Simulation summary

According to HSE12s, CeAgPb (space group P6₃mc) has a net spin moment of 0.34 μ_B/atom.
According to DFT-PBEsol, Cs₂SnCl₃Br (space group I4mm) has an elastic stiffness c13 of 8.17 GPa, an elastic stiffness c33 of 31.78 GPa, an elastic stiffness c44 of 3.74 GPa, a VRH Poisson's ratio of 0.325, a longitudinal wave speed cL in a polycrystal of 2.740 km s⁻¹ and a polycrystalline transverse sound velocity of 1.394 km s⁻¹.
According to hybrid DFT (HSE06), the PdAg₂F₅(1 0 0) surface (space group C2/c) (film 10.0 angstroms in thickness) has a theoretical E_gap of 0.00 eV.
At the DFT-PBEsol level, an yttrium-for-molybdenum substitution (Y_Mo) in alpha-molybdenum diboride (sublattice concentration 1/8) shows a density of states N(E) averaged over approximately EF ± 0.4 eV of 0.432 states/eV per atom.
According to hybrid DFT (HSE06), a neutral helium interstitial (Heᵢ) in RaSnF₆ (space group R3̄) (calculated in a cell of 24 atoms) has a largest displacement of a host atom of 0.301 Å.
At the MACE-MPA-0 (machine-learned potential) level, the MgYSn₂(1 0 0) surface (space group I4/mmm) (film 4.5 angstroms in thickness) shows a surface energy per unit area of 0.63 J/m2.
According to DFT-PBEsol, a 2D sheet of ditin trisulfide has an IP of 5.54 eV.
According to hybrid DFT (HSE06), the (1 1 0) face of zircon-type neodymium chromate(V) (film 5.1 angstroms in thickness) (remark: doubtful) has a theoretical E_gap of 2.35 eV.
According to DFT-PBEsol, the TiMnRhCo(1 1 0) surface (space group F4̄3m) (film 6.3 angstroms in thickness) has a surface energy per unit area of 2.29 J/m2.
According to DFT (r2SCAN), the RhNi₃Si₂(0 1 0) surface (space group Pmc2₁) (film 20.7 angstroms in thickness) has a surface energy per unit area of 2.25 J/m2.
According to hybrid DFT (HSE06), Pt₄AuCu (space group P4/mmm) has a theoretical E_gap of 0.00 eV.
According to DFT (r2SCAN), a neutral cadmium-on-zinc antisite (Cd_Zn) in Zn₂CdTe₃ (space group Cmc2₁) (calculated in a cell of 36 atoms) has an average outward breathing displacement of the defect's nearest neighbours of 0.143 Å and a largest displacement of a host atom of 0.147 Å.